DFT results

Sr2ZrHfO6 (P4/mbm, tetragonal)
functional: MACE-MPA-0 (machine-learned potential)
formation energy: -3.5 eV atom⁻¹